DFT results

* LiVF3 (space group R3c): r2SCAN theoretical density 3.53 g/cm3, energy relative to the most stable decomposition products 24 meV/atom, cohesive energy E_c 4.84 eV/atom
* NiMnSb2 (space group P-3m1): r2SCAN theoretical density 7.69 g/cm3, energy relative to the most stable decomposition products 74 meV/atom, cohesive energy E_c 3.45 eV/atom, total density of states (TDOS) at E_F 0.57 per eV per atom
* Mn9Zn3O16 (space group P-4m2): r2SCAN+rVV10 theoretical density 5.23 g/cm3, energy relative to the most stable decomposition products 1 meV/atom, cohesive energy E_c 4.98 eV/atom
* half-Heusler NiYSb: r2SCAN+rVV10 theoretical density 7.13 g/cm3, energy relative to the most stable decomposition products -60 meV/atom, cohesive energy E_c 5.01 eV/atom
* TaCr2 (space group Fd-3m): r2SCAN+rVV10 theoretical density 11.64 g/cm3, energy relative to the most stable decomposition products 44 meV/atom, cohesive energy E_c 5.24 eV/atom, total density of states (TDOS) at E_F 0.81 per eV per atom; vs measured: TaCr2 (phase not stated): density 11.23 g/cm³ (X-ray density)
* Ga2Au3Ca2 (space group Cmcm): PBEsol theoretical density 9.16 g/cm3, energy relative to the most stable decomposition products 24 meV/atom, total density of states (TDOS) at E_F 0.38 per eV per atom
* C14 Laves phase Fe2Nb: r2SCAN theoretical density 8.25 g/cm3, energy relative to the most stable decomposition products 3 meV/atom, cohesive energy E_c 5.28 eV/atom, total density of states (TDOS) at E_F 0.88 per eV per atom
* In2CaO4 (space group Fd-3m): r2SCAN theoretical density 5.55 g/cm3, energy relative to the most stable decomposition products 16 meV/atom, cohesive energy E_c 4.85 eV/atom
* ZrHfC (space group Imma): r2SCAN theoretical density 9.21 g/cm3, energy relative to the most stable decomposition products 13 meV/atom, total density of states (TDOS) at E_F 0.31 per eV per atom
* ordered Sc0.5Ga0.5N (space group Pmc21): r2SCAN theoretical density 4.63 g/cm3, energy relative to the most stable decomposition products 200 meV/atom, cohesive energy E_c 5.33 eV/atom
* Y5CSe4 (space group I4/m): rev-vdW-DF2 theoretical density 5.76 g/cm3, energy relative to the most stable decomposition products 28 meV/atom, total density of states (TDOS) at E_F 0.45 per eV per atom
* RhBaP (space group P213): r2SCAN theoretical density 6.56 g/cm3, energy relative to the most stable decomposition products -122 meV/atom, cohesive energy E_c 4.75 eV/atom, total density of states (TDOS) at E_F 0.27 per eV per atom
* V2CaO6 (space group C2/m): r2SCAN theoretical density 3.57 g/cm3, energy relative to the most stable decomposition products 7 meV/atom, cohesive energy E_c 5.97 eV/atom
* PdCa4O6 (space group R-3c): r2SCAN theoretical density 4.34 g/cm3, energy relative to the most stable decomposition products -1 meV/atom, cohesive energy E_c 5.21 eV/atom
* InCd3CuS5 (space group P1): r2SCAN theoretical density 4.76 g/cm3, energy relative to the most stable decomposition products 10 meV/atom, cohesive energy E_c 3.15 eV/atom
* Sn2CuBa (space group Cmcm): r2SCAN theoretical density 6.63 g/cm3, energy relative to the most stable decomposition products 25 meV/atom, cohesive energy E_c 3.59 eV/atom, total density of states (TDOS) at E_F 0.45 per eV per atom
* M-type TaYO4: r2SCAN theoretical density 7.54 g/cm3, energy relative to the most stable decomposition products -62 meV/atom, cohesive energy E_c 7.47 eV/atom; vs measured: TaYO4 (phase not stated): density 7.5 g/cm³ (Nb-activated phosphor)
* ordered AlSb0.5As0.5 (space group I-42d): r2SCAN+rVV10 theoretical density 4.04 g/cm3, energy relative to the most stable decomposition products 18 meV/atom, cohesive energy E_c 3.74 eV/atom
* Li2Cu2Si (space group R-3m): r2SCAN theoretical density 4.62 g/cm3, energy relative to the most stable decomposition products 17 meV/atom, cohesive energy E_c 3.34 eV/atom, total density of states (TDOS) at E_F 0.21 per eV per atom
* ZnPd7Sr2P3 (space group I-4m2): r2SCAN theoretical density 7.88 g/cm3, energy relative to the most stable decomposition products 15 meV/atom, cohesive energy E_c 4.19 eV/atom, total density of states (TDOS) at E_F 0.39 per eV per atom
* InPd2Te (space group P21/c): r2SCAN theoretical density 9.01 g/cm3, energy relative to the most stable decomposition products 9 meV/atom, cohesive energy E_c 3.70 eV/atom, total density of states (TDOS) at E_F 0.28 per eV per atom
* CuGd2KS4 (space group Cmcm): r2SCAN theoretical density 4.86 g/cm3, energy relative to the most stable decomposition products -28 meV/atom, cohesive energy E_c 4.97 eV/atom
* OsLa3Si2 (space group Pnma): r2SCAN theoretical density 7.06 g/cm3, energy relative to the most stable decomposition products 40 meV/atom, cohesive energy E_c 5.51 eV/atom, total density of states (TDOS) at E_F 0.89 per eV per atom
* Rb2S3 (space group Cmc21): PBEsol theoretical density 3.03 g/cm3, energy relative to the most stable decomposition products -31 meV/atom; vs measured: density 2.68 g/cm³
* CrCaBaF7 (space group P21/c): r2SCAN+U theoretical density 4.25 g/cm3, energy relative to the most stable decomposition products 32 meV/atom
* CrB-type ZrAl (space group Cmcm): optB86b-vdW theoretical density 5.04 g/cm3, energy relative to the most stable decomposition products 25 meV/atom, total density of states (TDOS) at E_F 0.66 per eV per atom; vs measured: density 5.022 g/cm³ (X-ray density)
* Zr2Nd2O7 (space group Fd-3m): r2SCAN theoretical density 6.30 g/cm3, energy relative to the most stable decomposition products -27 meV/atom; vs measured: density 6270 kg/m³
* CuY3O (space group Pnma): r2SCAN theoretical density 5.65 g/cm3, energy relative to the most stable decomposition products -10 meV/atom, cohesive energy E_c 5.22 eV/atom, total density of states (TDOS) at E_F 0.16 per eV per atom
* MnMgGe2O6 (space group C2/c): r2SCAN+U theoretical density 4.67 g/cm3, energy relative to the most stable decomposition products 16 meV/atom
* Zn2HgMg2Se5 (space group I-4m2): r2SCAN+rVV10 theoretical density 5.13 g/cm3, energy relative to the most stable decomposition products 29 meV/atom, cohesive energy E_c 3.07 eV/atom
* Co2GeAs (space group P21/c): r2SCAN theoretical density 8.53 g/cm3, energy relative to the most stable decomposition products -10 meV/atom, cohesive energy E_c 4.20 eV/atom, total density of states (TDOS) at E_F 0.20 per eV per atom
* NbTi3C4 (space group Cmmm): r2SCAN+rVV10 theoretical density 5.69 g/cm3, energy relative to the most stable decomposition products 1 meV/atom, cohesive energy E_c 7.50 eV/atom, total density of states (TDOS) at E_F 0.22 per eV per atom